Calculations on K4SnS4 in P-43m with PBE yield a calculated direct band gap of 1.899 eV. Calculations on zinc-blende GaP in F-43m with GW (G0W0@LDA) yield a calculated direct band gap of 2.851 eV. As measured, it has a smallest direct gap of 2.74 eV.